First-principles data

ordered Y₂Fe₂In₀.₅Ga₀.₅ in C2/m by PET-OMat-S (machine-learned potential) => K_0 77 GPa
Ti₄CoNiAl₅ in Pm by EAM (force field) (remark: doubtful: it relaxed to a cell whose proportions differ from the given one's by over 8%) => K_0 63 GPa
MoAl in P4/nmm by HISS => K_0 193 GPa
SiS₂ in P2₁/c by LDA => K_0 22 GPa
YNi₂Zn₄ in I4/mmm by PET-OMat-S (machine-learned potential) => K_0 103 GPa
MgAsP in Pna2₁ by PBEsol => K_0 50 GPa
Ba₄Mg₅La in P4/mmm by SevenNet-0 (machine-learned potential) => K_0 19 GPa
ScZnSn in Pnma by PET-MAD-S 1.6 (machine-learned potential) => K_0 73 GPa
RuPd₃Ni₂ in P2/m by SevenNet-l3i5 (machine-learned potential) => K_0 188 GPa
ordered Hf₀.₅Zr₀.₅Re₂ in P6₃mc by PET-MAD-S 1.6 (machine-learned potential) => K_0 159 GPa
Hf₂S in P-3m1 by r²SCAN => K_0 139 GPa
FePtNi2 in I4/mmm by PET-OMat-S (machine-learned potential) => K_0 179 GPa